At the DFT (LDA) level, Sn_Nb in LiNbO2 (space group No. 194) (1 in 8) (remark: doubtful: the moment doesn't fit the electron count, so bands are partly filled on this k-mesh) shows a total spin moment m_s of the cell of 0.867 μ_B and a largest atomic spin magnetic moment of 0.117 μ_B.